Simulation summary

1. system of two uncharged Mo atoms in free space, spin treatment: unrestricted, state: lowest found: scalar-relativistic MP2 (remark: less sure, as one determinant describes the pair poorly; unlike r2SCAN's) net number of unpaired spins (1.8 Å apart) 2
2. aqueous-phase deprotonation reaction C$_{6}$H$_{6}$NO$_{2}$⁺ → C$_{6}$H$_{5}$NO$_{2}$ + H⁺, ligand, in any protonation state: picolinate: DLPNO-CCSD(T)/CBS//B3LYP-D4 plus ωB97M-V/SMD solvation with no outer waters and a literature proton hydration energy (remark: the same calculation in ωB97M-V/SMD missed its lab check; the method's mean absolute error on like measurements is 3.2 log units) pKa at 25 °C -0.1
3. surface-fluorinated β-Ga$_{2}$O$_{3}$(010), 11.6 F nm⁻², reaction Ga* + 3 F* + 3 SiI4(g) → Ga vacancy + GaI3(g) + 3 SiFI3(g) at a top Ga atom (originally bonded to 3 F and 2 O), simulation cell with a 1.37 nm² cross-section parallel to the surface: RPBE//r2SCAN+rVV10 (remark: r2SCAN+rVV10 missed its lab check on which materials etch; the surface is metastable, as it has a lower form) overall reaction energy per atom removed -0.92 eV
4. hydrogenated amorphous silicon carbonitride (SiCN:H) with 21% H (modelled as Si46N32C26H28), reaction Si-H + NH3 → Si-NH2 + H2 of one molecule with one Si-H bond, at one 1.48 Å bond picked as typical, with the attacked Si bonded to 1 H, 1 N and 2 C, and the leaving H to 1 Si: PBE0-D3(BJ) on r2SCAN+rVV10 geometries (remark: the same calculation in r2SCAN+rVV10 missed its lab check on reaction energies; the glass is a bond-switching model; this glass's gap and easiest reactions may be those of defects) reaction energy (from the free gas and the empty glass, with the by-product removed to the gas, negative if favourable) 0.02 eV
5. an extra Cu atom in amorphous Y2O3, charge +2, mean over cells' lowest sites: r²SCAN (remark: a learned potential made the glass) Bader charge of Cu 1.07 e, net spin moment 1 μB
6. gas-phase dissociative electron attachment e⁻ + As2 → As⁻ + As, parent molecule: diarsenic: CCSD(T)//ωB97X-D3(BJ) (remark: not checked against measurements) thermochemical threshold energy at 0 K 2.95 eV
7. wurtzite GaN in P63mc, Sc on Ga's site next to a vacancy of Ga, net spin 2 μB at charge +1 and 3 μB at charge 0: HISS (remark: may be a broken-symmetry spin state; the spin is unsure; the pair isn't bound at some charges) mass-weighted displacement ΔQ between the charge states (+1/0) 1.74 amu^½ Å, largest displacement of an atom between the charge states (+1/0) 0.14 Å
8. Ga–As bond cleavage in Ga(OH)$_{2}$(H$_{2}$O)-AsH$_{2}$ (a cluster model of GaAs) by HBr in aqueous solution, extra explicit H2O: 3, etchant: 1 mol/L, preassociated, pathway: metal binds incoming ligand first: ωB97M-V/C-PCM//B3LYP-D4 (remark: this method missed its lab check; includes the metal's uptake of water; the metal may hold too few waters) Gibbs energy of the reactant complex relative to the separated reactants (25 °C) -34.4 kJ/mol, Gibbs energy of the first transition state relative to the separated reactants (Ga-Br forms, 25 °C) -29.1 kJ/mol, Gibbs energy of the first intermediate relative to the separated reactants (with the bond whole and a new group other than water on the metal, 25 °C) -57.3 kJ/mol, Gibbs energy of the second transition state relative to the separated reactants (H transfer, 25 °C) 33.4 kJ/mol, Gibbs energy of the second intermediate relative to the separated reactants (with the bond whole and a new group other than water on the metal, 25 °C) 14.9 kJ/mol, Gibbs energy of the product complex relative to the separated reactants (25 °C) -35.0 kJ/mol